DFT results

Ag2NiTi2Se6 in P-31m; r2SCAN; effective mass of electrons in the (001) plane: 1.2 m₀; electron mass parallel to the c-axis: 4.8 m₀
CaUBr6 in C2/c; r2SCAN+rVV10; hole effective mass along b: 15 m₀; effective mass of holes in the a direction: 15 m₀
hexagonal Zr6MnSi2 in P-62m; r2SCAN; bandwidth of spin-wave excitations: 192 meV
trigonal ordered Rb1.5Li0.5MgCl4 in P-3m1; r2SCAN+rVV10 shifted to the HSE06 gap; n_⊥c (λ = 589 nm): 1.61; n_c(589 nm): 1.62
La3Pt7Si4 in C2/m; r2SCAN; reflectivity at 450 nm: 50 %; reflectivity at 550 nm: 49 %; reflectivity at 633 nm: 46 %; reflectivity at 650 nm: 45 %
CsTl2PuBr6 in P21/c; r2SCAN+U; calculated E_gap: 2.0 eV
Mg4PdGa in I422; r2SCAN; ε″ (interband, 0.5 eV): 115; ε″ (interband, 0.75 eV): 85; ε″ (interband, 1 eV): 54; ε″ (interband, 1.25 eV): 38; ε″ (interband, 1.5 eV): 22; ε″ (interband, 2 eV): 16
monoclinic Ti3CuIn in C2/m; r2SCAN; magnetic moment: 0.0 Bohr magnetons per atom